Computed values

At the r2SCAN ΔSCF on r2SCAN+rVV10 geometries level, an F atom (in F4Mo; bonded to Mo, and to Hf of the surface) of reacted MoF6 (split into F4Mo (on Hf and O) and 2 × F (on Hf)) on clean m-HfO2(001) (coverage 0.95 per nm²) (remark: its lab check passed, but had no case like this; the surface is metastable, as it has a lower form; other products may be lower) shows a F 1s binding energy (referenced to the vacuum level of the adsorbate-free surface, calibrated to one measured line) of 691.40 eV.